r²SCAN+U predicts that BaTm2NiO5 in Immm, #71 has a total magnetic moment without the 4f contribution of 0.00 μB per formula unit.
r2SCAN gives NdHg2 in P6/mmm, #191 a total magnetic moment without the 4f contribution of 0.00 μB per formula unit.
r²SCAN+U predicts that Ba2Tb2Cu2Ti2O11 in P4/mmm, #123 has a total magnetic moment without the 4f contribution of 0.00 μB per formula unit.
r2SCAN predicts that Sr2SmCu2NbO8 in I4/mcm, #140 has a total magnetic moment without the 4f contribution of 0.00 μB per formula unit.